Computed values

| Compound | Space group | System | Functional | Minimum C–P interatomic distance in charge state +1 [Å] | C displacement from the ideal lattice site, charge state +1 [Å] | Minimum C–P interatomic distance in charge state 0 [Å] | C displacement from the ideal lattice site, charge state 0 [Å] | Minimum C–P interatomic distance in charge state -1 [Å] | C displacement from the ideal lattice site, charge state -1 [Å] |
|---|---|---|---|---|---|---|---|---|---|
| GaAl3P4 | P-43m | C on Al's site, an ordered alloy | HSE06 hybrid DFT | 1.98 | 0.02 | 1.88 | 0.48 | 1.83 | 0.82 |